First-principles data

We ran RPBE ΔSCF on r2SCAN+rVV10 geometries on a surface Ru atom (bonded to H and 9 Ru; level with the adsorbate-free surface's top heavy atom; one of 6 alike) beside the adsorbed product of the step SiH3* → SiH2* + H* (earlier: SiH4 dissociates at its bond to H) on bare (0001)-oriented ruthenium surface (adsorption density 0.99 nm⁻²) (remark: its lab check passed, but had no case like this; the product may have lower forms) and found that its core-level Ru 3d5/2 binding energy (from the Fermi level, calibrated to one measured line) is 279.70 eV and its core-level Ru 3d5/2 binding-energy shift (relative to the substrate's own line) is -0.30 eV.